AlB₃N₂As₂ in Pmm2 by HSE06+D3 → volume 15 Å³ per atom
Pt₇GeSi₆ in P4/mmm by SevenNet-0 (machine-learned potential) (remark: doubtful: it relaxed to a cell whose proportions differ from the given one's by over 8%) → volume 15 Å³ per atom